Simulation summary

| crystal | symmetry | method | mixing energy relative to Tl2PtBr4 and Tl2NiBr4 in the P4/mmm structure [meV per atom] |
|---|---|---|---|
| Tl4NiPtBr8 | I4/mmm | r2SCAN | -0.811 |